monoclinic HfO2 in P21/c, F on O's site next to Lu on Hf's site, charge -1, spin 1/2, on the O site with 3 Hf at a mean 2.08 Å, about C1 symmetry, nucleus: Hf with 7 O at 2.04 to 2.24 Å, 3.53 Å from the atom with the most spin by PBEsol on HSE06 geometries → net spin on the atom (in its Voronoi cell) 0.015 electrons